Calculated properties

r2SCAN predicts that Zn₅MgSe₆ (space group Cm, monoclinic) has a static relative permittivity of 9.0.